RPBE run on atomic H adsorbed on bare cubic TaN(100), distorted, coverage of 0.65 × 10¹⁴ cm⁻² (remark: distant slab atoms move, so it may depend on the cell's size; the thin slab distorts; the surface is metastable, as it has a lower form) finished: minimum H-Ta distance between adsorbate H and surface Ta = 1.80 angstrom